Within B3LYP-D4/C-PCM with 12 explicit outer waters, the [Zr(C3H4O3)(OH)2(H2O)3] species in an aqueous medium (pentagonal bipyramidal, singlet, ligand bound by 1 alcohol O and 1 carboxyl O; ligand, in any protonation state: L-lactate) is found to have a mean bond length from Zr to the ligand's alcohol O of 2.063 Å, a mean coordination bond length ⟨Zr–O(carboxyl)⟩ of 2.186 Å, an average Zr–OH bond length of 2.072 Å, an average Zr–O distance to the coordinated water molecules of 2.319 Å, a number of solute–outer water hydrogen bonds with the solute as donor of 7 and a number of solute–outer water hydrogen bonds with the solute as acceptor of 7.